DFT results

| formula | space group | case | method | result | observed |
|---|---|---|---|---|---|
| LiLuSn | P6_3mc | - | r²SCAN | Fermi-level density of states 0.17 per eV per atom | - |
| Ba2Bi3 | P4/mbm | - | r2SCAN+rVV10 | calculated energy band gap 0.00 eV | Ba2Bi3 (phase not stated): band gap = 0 eV (a metal, no gap) |
| NaTl2PuI6 | R3 | - | r2SCAN+U | average net Bader charge per Na atom 0.88 e; average net Bader charge per Tl atom 0.64 e; average net Bader charge per Pu atom 1.81 e; average net Bader charge per I atom -0.66 e | - |
| Ba5O21Yb8Zn4 | I4/m | - | r²SCAN | spacing between the uppermost valence band and the next one of like spin 0.10 eV | - |
| AsLaS3 | Pna2_1 | - | r²SCAN | modulus of rigidity 20.3 GPa; Young's modulus E 53.1 GPa; Poisson ratio 0.31; density 4.30 g/cc; B 45.9 GPa; universal anisotropy index (5G_V/GR + KV/KR − 6) 0.53 | - |
| PuSn4Te5 | I4/mmm | - | r2SCAN+rVV10 | magnetization M 0.58 μ_B/atom | - |
| AgHf2In | P4/mmm | - | r²SCAN | plasma frequency 4.58 eV; rms Fermi velocity ⟨v_F²⟩^(1/2) 4.79 ×10⁵ m/s; λ × ρ0 12.1 ×10⁻¹⁶ Ω m²; minimum plasma frequency 3.84 eV; largest principal value of ωp 4.91 eV; resistivity–mean free path product along the best axis 10.2 ×10⁻¹⁶ Ω m² | - |
| GaTi2Zn | Fm-3m | - | r²SCAN | magnetization 0.16 T; spin polarization ratio at the Fermi level 41 % | - |
| Au2GaZr | Fm-3m | 197Au Mössbauer spectroscopy | r²SCAN | Au quadrupole splitting 0.00 mm/s | - |
| Bi3K3PuS8 | R-3m | - | r2SCAN+rVV10 | electron density-of-states effective mass 6.3 m_e; CB effective density of states at 300 K 4e+20 cm⁻³; spacing of the two lowest conduction bands in the spin channel of the CBM 0.16 eV; hole effective mass 4.6 m_e; valence-band density-of-states effective mass 7.7 m_e; 300 K effective density of valence-band states NV 5.3e+20 cm⁻³ | - |
| Ba5Si2As | I4/mcm | - | r²SCAN | 5p-projected electron count per Ba site in the occupied bands 6.0; centroid of the occupied Ba 5p PDOS (EF = 0) -14.41 eV; 3p-projected electron count per Si site in the occupied bands 4.0; centroid of the occupied Si 3p PDOS (EF = 0) -1.64 eV; 4s-projected electron count per As site in the occupied bands 1.8; centroid of the occupied As 4s PDOS (EF = 0) -10.12 eV | - |
| AgIn3Y4 | P4/mmm | - | r²SCAN | EFG tensor eigenvalue Vzz for Ag 3.69 ×10²¹ V/m²; silver electric field gradient (EFG) asymmetry parameter 0.00 | - |